Calculations on a free-standing α-Ga₂O₃(112̄0) slab (corundum, R3̄c) with 3 cation layers (clean slab, indexed to a 5.0 × 5.0 × 13.4 Å bulk cell) with r2SCAN+rVV10 (remark: not checked against measurements) yield an energy of the crystal that it was cut from relative to the bulk β (C2/m) phase of -1.3 meV per cation.